First-principles data

| Compound | Space group | Case | Functional | Calculated energy band gap [eV] |
|---|---|---|---|---|
| InZnLuY | I4/mmm, tetragonal | - | hybrid DFT (HSE06) | 0.0 |
| Zr<sub>4</sub>CN<sub>3</sub> | R-3m, rhombohedral | at p = 9 GPa | r2SCAN+SOC | 0.0 |
| CuYBaSe<sub>3</sub> | Cmcm, orthorhombic | - | r2SCAN+D3(BJ)-ATM+SOC | 1.2 |
| W<sub>2</sub>Ti<sub>2</sub>C<sub>3</sub> | C2/m, monoclinic | - | DFT (LDA) | 0.0 |
| Lu4S3O4 | Amm2 | - | RS-DDH | 3.1 |
| MgAs<sub>2</sub> | I4<sub>1</sub>22, tetragonal | [110], [001] shear strain component = +5.4% | DSH | 1.5 |
| PdCs<sub>2</sub>Se<sub>2</sub> | Immm, orthorhombic | - | r2SCANh | 1.8 |
| CsLiAuBi | Ama2 | - | GW (G0W0@r2SCAN) | 0.7 |